At the LDA level, CdSnO3 [C2/m] (remark: doubtful) shows a m_h* (harmonic average over directions) of 3.045 m₀.
According to r²SCAN+D4, a sheet of InSbSe3 [R3m] (2 layers) has a m_h* (harmonic average over directions) of 0.485 m₀.